1. Si(100)-(2×1):H with one H bonded to each Si of every dimer, those unreacted Si-H bonds that were held in place (7 per cell) around the step Si-H* + AlMe3 → Si-AlMe2* + CH4, 1.2 nm² per periodic cell: finite-field PBEsol (remark: not checked against measurements; each bond is taken as a local mode) total IR int. of their str. modes (before step, out-of-plane E-field) 95 km/mol
2. H-terminated 4H-SiC(0001) (one H per surface Si atom), those unreacted Si-H bonds that were held in place (7 per cell) around the step Si-H* + MoO2Cl2 → Si-MoO2Cl* + HCl, 1.0 nm² per periodic cell: finite-field PBEsol (remark: not checked against measurements; each bond is taken as a local mode) total IR int. of their str. modes (before step, out-of-plane E-field) 87 km/mol